DFT results

compound & system & method & remark & ΔV_rel (q = -1, EF = EV) [Å^3] & relaxation volume of the defect with charge -1, electron chemical potential at the CBM [Å^3] \\
\hline
monoclinic HfO2 & N–Nb complex (N_O–Nb_Hf), in its lowest form at each charge & HSE06 & not checked against measurements & 0.4 & 0.3 \\